Compound & Space group & System & Functional & Remark & Total magnetic moment per atom [μ_B/atom] & experiment \\
\hline
YLuCr2O8 & I-4m2 & spins alternating (001) planes & WC & - & 0.00 & - \\
FeCo2Ni & I-4m2 & -0.8% biaxial strain in the (001) plane & HISS & doubtful: the run may have ended in a false, metastable or unconverged electronic or spin state & 1.77 & - \\
Ag2NiSnS4 & I-4 & - & mBEEF & - & 0.00 & - \\
hexagonal Pd₃Co & No. 194 & - & DFT (r2SCAN) & - & 0.80 & Pd3Co (phase not stated): saturation moment per atom 0.84 μB \\
tetragonal NpFe₂Si₂ & No. 139 & (001) in-plane biaxial strain of +3% & SCAN+rVV10 & doubtful & 0.02 & - \\
tetragonal MnCo₂InN & No. 123 & uniaxial [001] strain of -0.8% & DFT (r2SCAN) & - & 1.05 & - \\
RhNi3Cu4 & I4/mmm & at 20 GPa & r2SCAN+rVV10 & - & 0.24 & - \\
SnB2VO6 & R-3 & -2.4% uniaxial strain along [0001] & LDA+U & - & 0.10 & - \\
monoclinic Cr₃AgO₈ & No. 12 & - & DFT (LDA) & - & 0.24 & - \\
tetragonal FeCo₂Ir₂ZnGa₂ & No. 99 & - & HISS & - & 0.87 & - \\
tetragonal RbMnSb & No. 129 & fixed RbMnBi cell & DFT (r2SCAN) & - & 1.67 & - \\
rhombohedral Fe₃AlN₄ & No. 160 & (0001) in-plane biaxial strain of +1.2% & DFT-PBEsol & doubtful & 0.01 & - \\